r²SCAN predicts that Ba3ZrF10 (space group Cmcm) (remark: without LO-TO splitting) has a highest-frequency Γ mode without LO–TO splitting of 540 cm⁻¹.
r²SCAN predicts that Ti5GaSb2 (space group I4/mcm) (remark: without LO-TO splitting) has a highest-frequency Γ mode without LO–TO splitting of 339 cm⁻¹.
r²SCAN gives BaY2Si2O7F2 (space group P-1) (remark: without LO-TO splitting) a highest-frequency Γ mode without LO–TO splitting of 1041 cm⁻¹.
r²SCAN gives NaAg5F6 (space group C2/m) (remark: has imaginary modes; without LO-TO splitting) a highest-frequency Γ mode without LO–TO splitting of 293 cm⁻¹.